First-principles data

Task: estimate the HSE06-D3//r²SCAN+rVV10 result for TaCl5 adsorbed on Si(100)-(2×1), with one F on each dimer atom (coverage 0.85 per nm², intact) (remark: not checked against measurements).
Answer: adsorption energy (negative if bound) -0.82 eV

Task: estimate the r²SCAN+rVV10 result for the reaction WF6 → WF5* + F* (dissociative adsorption) on bare Mo(110) (1.12 nm² cell) (remark: other bonds change too; the saddle covers only a later part of the step).
Answer: d(W–F) at the TS (bond cleaved) 2.35 Å and lower-bound estimate of the transition structure's imaginary frequency 70 cm⁻¹

Task: estimate the LAK on r²SCAN geometries result for an H atom (neighbours Ga at 1.63 Å (which has 3 O), In at 2.15 Å (4 O); nearest O at 2.79 and 2.80 Å) at an O vacancy holding one H (charge +1; as H on metal; the missing O was bonded to 2 In and 1 Ga; nearest metals Ga at 1.8 Å, In at 2.3 Å, In at 2.7 Å, Zn at 3.2 Å and In at 3.5 Å) in a-InGaZnO4 (low density, 4.75 g/cc) (remark: such values missed their lab check, which had only other elements; a learned potential made the glass).
Answer: quadrupolar coupling C_Q(²H) 0.068 MHz and quadrupole asymmetry parameter η 0.25

Task: estimate the RPBE at r²SCAN's lattice result for hydrogen in an interstitial position (H_i) in bromellite (BeO) (charge +1, C3v symmetry, local vibrational mode: the only one, mainly a stretch of O-H).
Answer: harmonic wavenumber ν̃ 3769 cm⁻¹

Q: What does ωB97M-V//ωB97X-D3(BJ) give for the gas-phase dissociative ionization e⁻ + TiMeF2 → TiF2⁺ + CH3 + 2 e⁻ (remark: not checked against measurements)?
A: The E_th (thermochemical, 0 K) is 10.62 eV.

Task: estimate the transition-state theory on ωB97M-V//r²SCAN+rVV10 result for the reaction O-H* + Mo(cht)(CO)3 → O-Mo(CO)3(cht·H)* (Mo(cht)(CO)3 = tricarbonyl(cycloheptatriene)molybdenum) at a full inhibitor layer of bis(dimethylamino)dimethylsilane (bound by SiMe2(NMe2)2 + H* → SiC4H12N* + C2H7N; 2.1 per nm²), less one molecule per cell, on amorphous SiO2 with 4.1 OH/nm² (1.45 nm² cell, gas at 10 Pa) (remark: not checked against measurements; a lower path may exist; one patch of a glass that a learned potential made; the reference layer relaxed to a lower form; the slab has a lower form; with estimated vibrations).
Answer: Arrhenius E_a of the reaction from the adsorbed state at 250 °C 1.47 eV, log10 of the first-order rate constant for reaction of the adsorbed species, in s⁻¹, at 250 °C -1.6, log10(k_rev/s⁻¹) at 250 °C 3.1 and log10 of the one-way (forward) rate per site in s⁻¹ at 250 °C, with no reverse reaction -7.9

Task: estimate the harmonic transition-state theory on rev-vdW-DF2 result for the reaction SiH3OCH(CH2N(CH3)2)(CH3)* → dmap* + SiH3* on Ni/Si-terminated NiSi(010) (axes b < a < c) (dmap: 1-dimethylamino-2-propoxide) (remark: this method missed its lab check on barriers; a pose with a barely broken bond is lower; the saddle has no imaginary mode on a rigid slab; the barrier may be too low, as DFT didn't follow the whole path; it probably has a faster way to split).
Answer: log10 of the reverse rate constant in s⁻¹ at 300 °C, per site at unit coverages 5.3

Q: What does r²SCAN+rVV10 give for a short-circuited NbN(111)/Ga0.67Sc0.33N(0001)/NbN(111) capacitor with a wurtzite film and Nb-terminated electrodes (8 cation planes thick, ordered alloy with zigzag chains of the rarer cation, rock-salt NbN strained to fit the film, abrupt single-domain model, planes counted from the interface that the polarization points away from) (remark: not checked against measurements; the electrode is strained by up to 6.2%)?
A: The layer-resolved out-of-plane cation–anion polar shift (cation layer 1) is 0.58 Å, the layer-resolved out-of-plane cation–anion polar shift (cation layer 2) is 0.58 Å, the layer-resolved out-of-plane cation–anion polar shift (cation layer 3) is 0.58 Å, the layer-resolved out-of-plane cation–anion polar shift (cation layer 4) is 0.57 Å, the layer-resolved out-of-plane cation–anion polar shift (cation layer 5) is 0.57 Å and the layer-resolved out-of-plane cation–anion polar shift (cation layer 6) is 0.59 Å.

Task: estimate the r²SCAN + one-dimensional multiphonon theory with HSE06 coupling result for substitutional cadmium on the aluminum site (Cd_Al) in aluminum nitride AlN (net spin 2 μB at charge +1 and 1 μB at charge 0) (remark: other routes probably dominate; such values missed their lab check badly, and real capture can be far faster).
Answer: hole-capture cross section of the 0 charge state at room temperature, direct multiphonon process 4.6e-19 cm²

Task: estimate the LAK on r²SCAN geometries result for an O atom (bonded to 4 Zn; 3.01 Å from the defect) at interstitial H (charge -1; as a hydroxyl; nearest metals In at 2.5 Å, Zn at 2.7 Å, Zn at 2.7 Å, Zn at 2.7 Å and Zn at 2.7 Å) in amorphous oxide with a metal composition of In:Ga:Zn = 1:1:4 (remark: such values missed their lab check; a learned potential made the glass; metals trap two of the electrons, and in HSE06 such forms are almost never as stable as charge +1; includes a lasting rearrangement of the glass).
Answer: electric quadrupole coupling constant C_Q of the O-17 nucleus -2.31 MHz

Task: estimate the ωB97M-V//ωB97X-D3(BJ) result for the removal of one iodine atom from an isolated IrI(CO) molecule to leave Ir(CO) (remark: not checked against measurements; a ground state's spin is unsure).
Answer: ΔE_diss(0 K) 2.33 eV

Q: What does RPBE give for a (41-51) twin in MoP (WC prototype) (remark: not checked against measurements)?
A: The GB energy is 1.728 J m⁻².

Q: What does r²SCAN-D4//ωB97X-D3(BJ) give for the gas-phase dissociative ionization e⁻ + WF5(NEtMe) → WF4(NEtMe) + F⁺ + 2 e⁻ (remark: not checked against measurements)?
A: The E_th (thermochemical, 0 K) is 22.37 eV.

Task: estimate the PBE0-D3(BJ)//ωB97X-D3(BJ) result for gaseous RuCl2Br (name: bromodichlororuthenium) (remark: not checked against measurements).
Answer: vertical ionisation energy (VIE) 9.38 eV, vertical electron affinity 2.92 eV, AEA 3.57 eV and first VDE of the corresponding monoanion 4.02 eV

Task: estimate the r²SCAN+rVV10 on rescaled rev-vdW-DF2 geometries result for substitutional Ag (Ru site, 0.2 Å deep) in Ru/Si-terminated RuSi(110) (CsCl prototype) (remark: the same calculation in rev-vdW-DF2 missed its lab check on pure metals; reference state: run without spin, though it may be magnetic).
Answer: segregation energy E_seg with respect to the same type of site at a depth of 4.2 Å (negative if this site is favoured) -2.22 eV

Task: estimate the DFT-r2SCAN result for Na on Hf's site in monoclinic HfO2 (P21/c) (net spin 2 μB at charge +1 and 1 μB at charge 0) (remark: the same atoms are lower as another defect; one charge would lose its carrier to a band; the host also self-traps holes; such energies were too low in their lab check).
Answer: vertical valence-band-to-defect transition energy, initial charge +1 1.04 eV